DFT results

compound  case  theory  remark  lattice strain along a if the cell were freed [%]  lattice strain along b if the cell were freed [%]  lattice strain normal to a and b if the cell were freed [%]  linear lattice strain per dopant density [Å³]  calculated change in the band gap from the dopants' lattice strain alone [eV]
Sn-doped β-Ga$_{2}$O$_{3}$ (C2/m, 8.33% of Ga sites substituted, 3.2×10²¹ cm⁻³)  periodic array of neutral dopants, site beside 6 O, at the undoped r2SCAN lattice, site symmetry m  r2SCAN  not checked against measurements  1.522  1.384  1.120  4.23  -0.320